Calculated properties

## AgGe3Te4 (Pm, #6), (10-2) face
r2SCAN+rVV10 results
γ_surf: 0.4 J/m2